{"formula": "tetragonal NaFeAs (sodium iron arsenide)", "sg": "P4/nmm, #129", "case": "(001) face", "xc": "r2SCAN meta-GGA", "E_vac − E_VBM [eV]": 1.83}